Computed values

SiH4 on 1 ML F-capped Si(111) (one F atop each top Si), adsorbed without dissociation, 0.87/nm² by r²SCAN+rVV10 (remark: an idealized termination) -> shortest non-bonded adsorbate Si to surface F distance 3.25 Å, largest Δd(Si-H) on adsorption 0.000 Å